According to r²SCAN with spin–orbit coupling, electrons in OSn (Pca2₁) has a highest power factor over relaxation time (with a coefficient of at least 100 microvolt per K, 300 K) of 12 ×10¹⁰ W/(m K² s).